- V-Cu compound V$_{2}$Cu in Fmmm, (001)-plane biaxial strain: +2.4%: SG4 avg. Fermi velocity v$_{F}$ 3.154 10⁵ m/s, strain energy E$_{s}$ 10.73 meV per atom, mean in-plane normal stress in the tension-positive convention 5.763 GPa
- YbCd$_{2}$P$_{2}$ (ytterbium cadmium phosphide) in P-3m1: r2SCAN enthalpy of formation -0.7 eV/atom